Simulation summary

* IrPt2Al2 in P-3m1, at 5 GPa: PET-OMAD-S (machine-learned potential) wavenumber of the lowest-lying optical phonon at the Brillouin zone centre (negative if imaginary) 127.0 1/cm
* Ca3AlO in Pm-3m, +1% uniaxial strain along [110], other dimensions held: SOGGA wavenumber of the lowest-lying optical phonon at the Brillouin zone centre (negative if imaginary) 147.3 1/cm
* MgLa₂SnO₆ in No. 148: HISS wavenumber of the lowest-lying optical phonon at the Brillouin zone centre (negative if imaginary) -39.03 1/cm
* YGe₃ in No. 63: HSE06 wavenumber of the lowest-lying optical phonon at the Brillouin zone centre (negative if imaginary) 59.87 1/cm
* NaMoTl₂F₆ in No. 225, +1% isotropic strain within the (111) plane: PET-OMat-S (machine-learned potential) wavenumber of the lowest-lying optical phonon at the Brillouin zone centre (negative if imaginary) -44.86 1/cm
* MoCl₆ in No. 162, under 1.5 GPa: HSE06+D3 wavenumber of the lowest-lying optical phonon at the Brillouin zone centre (negative if imaginary) 73.10 1/cm
* tetragonal LiYO₂: r²SCAN+D3(BJ)-ATM wavenumber of the lowest-lying optical phonon at the Brillouin zone centre (negative if imaginary) -34.31 1/cm, average electronic part of the relative permittivity 3.539, isotropically averaged refractive index n(λ → ∞) 1.881, birefringence Δn (ne − no) 0.012
* VNb2 in I4/mmm: HSE06 wavenumber of the lowest-lying optical phonon at the Brillouin zone centre (negative if imaginary) 154.4 1/cm
* Bi₂Te₂O₇ in No. 12, [100] axis strained uniaxially by +1%: PBEsol wavenumber of the lowest-lying optical phonon at the Brillouin zone centre (negative if imaginary) -70.72 1/cm, average electronic part of the relative permittivity 5.492, isotropically averaged refractive index n(λ → ∞) 2.343
* MgCdSnS₃ in No. 156: r2SCAN wavenumber of the lowest-lying optical phonon at the Brillouin zone centre (negative if imaginary) 56.15 1/cm
* BaTiN₂ in No. 129: PET-OMAD-S (machine-learned potential) wavenumber of the lowest-lying optical phonon at the Brillouin zone centre (negative if imaginary) 109.0 1/cm
* SrCu in No. 166, [0001] axis strained uniaxially by -3%: optB88-vdW wavenumber of the lowest-lying optical phonon at the Brillouin zone centre (negative if imaginary) 75.68 1/cm
* Pt₂ZnCu₅ in No. 139: PET-OMAD-S (machine-learned potential) wavenumber of the lowest-lying optical phonon at the Brillouin zone centre (negative if imaginary) 56.58 1/cm
* Bi₂Ti₄O₁₁ in No. 12: r2SCAN wavenumber of the lowest-lying optical phonon at the Brillouin zone centre (negative if imaginary) -50.91 1/cm
* ordered KBa₀.₅Sr₀.₅I₃ in No. 146, -1.5% (0001) biaxial strain, out-of-plane dimension fixed: PBEsol wavenumber of the lowest-lying optical phonon at the Brillouin zone centre (negative if imaginary) 21.31 1/cm, average electronic part of the relative permittivity 3.242, isotropically averaged refractive index n(λ → ∞) 1.800, birefringence Δn (ne − no) 0.001
* Ag₂CdGeS₂Se₂ in No. 42: SevenNet-l3i5 (machine-learned potential) wavenumber of the lowest-lying optical phonon at the Brillouin zone centre (negative if imaginary) 29.43 1/cm
* BaAu₂Sn₂ in No. 11: PBEsol wavenumber of the lowest-lying optical phonon at the Brillouin zone centre (negative if imaginary) 29.42 1/cm
* ErPtBi in No. 216: PBEsol wavenumber of the lowest-lying optical phonon at the Brillouin zone centre (negative if imaginary) 109.1 1/cm
* Na2GeBr4 in Cmmm: MACE-MPA-0 (machine-learned potential) wavenumber of the lowest-lying optical phonon at the Brillouin zone centre (negative if imaginary) -56.14 1/cm
* Ga2S2Te in Cc, +3% uniaxial strain along [100], other dimensions held: PBEsol wavenumber of the lowest-lying optical phonon at the Brillouin zone centre (negative if imaginary) 50.31 1/cm
* Mg₂ZrN₂ in No. 164, [0001] axis strained uniaxially by -3%: PET-OMat-S (machine-learned potential) wavenumber of the lowest-lying optical phonon at the Brillouin zone centre (negative if imaginary) 172.1 1/cm
* ordered BaSr₀.₅Ca₃.₅Zn in No. 107: PET-OMat-S (machine-learned potential) wavenumber of the lowest-lying optical phonon at the Brillouin zone centre (negative if imaginary) 34.06 1/cm
* SrPbWMoO₈ in No. 82: r2SCAN wavenumber of the lowest-lying optical phonon at the Brillouin zone centre (negative if imaginary) 66.20 1/cm
* chalcopyrite AgAlSe2 in I-42d, +2% uniaxial strain along [001], other dimensions held: HSE06 wavenumber of the lowest-lying optical phonon at the Brillouin zone centre (negative if imaginary) 36.14 1/cm